Crystal, Space group, Case, Theory, Remark, Result
"α-phase Al2O3(0001) surface after hydroxylation, with an areal density of bridging OH of 15.3 nm⁻²", -, "reaction (O)2AlCl* + H2O → (O)2Al(OH)* + HCl (co-reactant's ligand exchange; following O-H* + AlCl3 → O-AlCl2* + HCl and then O-H* + O-AlCl2* → (O)2AlCl* + HCl; the grafted Al is bonded to two O and one OH of the surface), 1.37 nm² cell", rev-vdW-DF2//r²SCAN+rVV10, not checked against measurements, "reactant adsorption energy (negative if bound) -0.63 eV; net reaction energy including product desorption, from separated reactants to separated products 0.50 eV; reaction energy ΔE, separated reactants → adsorbed products (before desorption) -0.15 eV; desorption energy of the gaseous product 0.65 eV"
gaseous acetic acid (AcOH), -, "O atom (bonded to C), isolated molecule", RPBE ΔSCF on r²SCAN+rVV10 geometries, -, vacuum-referenced O 1s core-level binding energy calibrated against one experimental peak 538.09 eV; O 1s core-level shift with respect to O bound to 2 H atoms in gaseous H2O -1.81 eV
a-InGaZnO4 (cooling rate 3 K/ps), -, "Zn atom (bonded to 5 O at 1.95 to 2.18 Å), defect-free, quenched sample 8", r²SCAN with semicore states, such values missed their lab check; a learned potential made the glass, zinc-67 quadrupolar coupling C_Q 20.3 MHz
gaseous PHMe, -, name: hydrido(methyl)phosphorus, B2GP-PLYP-D3(BJ)//ωB97X-D3(BJ), not checked against measurements, vertical ionization energy 8.84 eV; AIE 8.69 eV; E(neutral) − E(anion) with both at the neutral equilibrium geometry 0.69 eV; adiabatic electron affinity 0.76 eV; vertical electron detachment energy of the anion 0.77 eV
reaction HMe-amd* → Me-amd* + H* on Al/Sc-terminated Al3Sc(111), -, "HMe-amd: N,N'-dimethylacetamidine, Me-amd: N,N'-dimethylacetamidinate", rev-vdW-DF2, not checked against measurements, reaction energy at infinite separation of the adsorbed species -0.54 eV
NTi, #225, "random substitution of nitrogen by hydrogen, 12.0 per 100 lattice sites, or 24% of the N sites, atoms at rest, averaged over directions", LDA + Kubo-Greenwood on PBEsol geometries, not checked against measurements, residual electrical resistivity 142 μΩ·cm; residual resistivity per unit defect concentration 12 μΩ cm per % of sites
gas-phase reaction Hf(CH3O)3Cp + SiF(OH)(OSiH3)2 → Hf(OSiF(OSiH3)2)(CH3O)2Cp + CH3OH, -, second reactant: a molecular model of a silanol beside a fluoride; surface modeled: silica, ωB97M-V//ωB97X-D3(BJ), not checked against measurements; the saddle lies below the separated products, H(TS) − H(separated reactants) at 298 K on the singlet (S = 0) surface -57.9 kJ mol⁻¹
adsorbed CHC on Ni/Si-terminated NiSi(111), -, -, RPBE//rev-vdW-DF2, the same calculation in rev-vdW-DF2 missed its lab check, formation energy relative to CH4(g) and H2(g) 3.65 eV